DFT results

| crystal | case | theory | remark | ⁶⁷Zn quadrupolar coupling constant C_Q [MHz] |
|---|---|---|---|---|
| InGaZnO4 in the amorphous phase | Zn atom (bonded to 4 O; 3.71 Å from the defect) at an O vacancy (charge 0; the missing O was bonded to 1 In and 3 Zn; nearest metals Zn at 1.6 Å, Zn at 1.8 Å, In at 1.9 Å, Zn at 2.5 Å and Ga at 3.3 Å) | HSE06 on r2SCAN geometries | such values missed their lab check; a learned potential made the glass | 22.6 |